Calculated properties

Task: estimate the PBEsol result for a (010)-oriented ZrWMoN2 surface [Cc] (10.4 Å film).
Answer: D(E) averaged from about 0.2 eV below to about 0.2 eV above EF 0.470 states/eV per atom

Task: estimate the LDA result for a (100)-oriented Mg2Zn2Al surface [P4/mbm] (16.5 Å film).
Answer: D(E) averaged from about 0.2 eV below to about 0.2 eV above EF 0.433 states/eV per atom

Q: What does r2SCAN give for a (100)-oriented AgCu9 surface [C2/m] (16.2 Å film)?
A: The D(E) averaged from about 0.2 eV below to about 0.2 eV above EF is 0.254 states/eV per atom.

Q: What does TASK give for a (100)-oriented ordered LaSe0.8S0.2 surface [I4/mmm] (4.2 Å film)?
A: The D(E) averaged from about 0.2 eV below to about 0.2 eV above EF is 1.048 states/eV per atom.